DFT results

wurtzite GaN, Cd-on-Ga substitution adjacent to a Cd-on-Ga substitution, charge -1, spin 1/2, about Cs symmetry, nucleus: Ga with 4 N at 1.92 to 1.96 Å, 5.04 Å from the atom with the most spin, mean of 2 alike | DFT-HSE06 (remark: the isotropic part lacks core polarization) | smallest-magnitude principal value of the ⁶⁹Ga hyperfine tensor: -8.06 MHz | ⁶⁹Ga principal hyperfine coupling constant (second largest in magnitude): -11.1 MHz | gallium-69 hyperfine parameter along the principal axis of strongest coupling: -11.3 MHz
beta-Ga2O3, Ca-on-Ga substitution adjacent to an O vacancy, charge +3, spin 1, on the Ga site with 4 O at a mean 1.84 Å and the O site with 3 Ga at a mean 1.91 Å, about C1 symmetry, nucleus: Ga with 4 O at 1.81 to 1.91 Å, 1.91 Å from the atom with the most spin, mean of 2 alike | DFT-HSE06 (remark: the isotropic part lacks core polarization) | smallest-magnitude principal value of the ⁶⁹Ga hyperfine tensor: -36.1 MHz | ⁶⁹Ga principal hyperfine coupling constant (second largest in magnitude): -37.1 MHz | gallium-69 hyperfine parameter along the principal axis of strongest coupling: -38.3 MHz
quartz (SiO2) [P3_221, no. 154], Ga-on-Si substitution adjacent to a Cu interstitial defect, charge +1, spin 1/2, about C1 symmetry, nucleus: Ga with 4 O at 1.74 to 1.91 Å, part of the defect, 2.8 Å from the atom with the most spin | DFT-HSE06 (remark: the isotropic part lacks core polarization) | smallest-magnitude principal value of the ⁶⁹Ga hyperfine tensor: -10.8 MHz | ⁶⁹Ga principal hyperfine coupling constant (second largest in magnitude): -12.2 MHz | gallium-69 hyperfine parameter along the principal axis of strongest coupling: -12.5 MHz
zinc-blende GaP [F-43m, no. 216], Pd-on-Ga substitution, charge 0, spin 3/2, about Td symmetry, nucleus: Ga with 4 P at 2.36 to 2.37 Å, 3.84 Å from the atom with the most spin, mean of 12 alike | DFT-HSE06 (remark: the ground state is unsure; the isotropic part lacks core polarization) | smallest-magnitude principal value of the ⁶⁹Ga hyperfine tensor: 3.03 MHz | ⁶⁹Ga principal hyperfine coupling constant (second largest in magnitude): 3.44 MHz | gallium-69 hyperfine parameter along the principal axis of strongest coupling: 8.60 MHz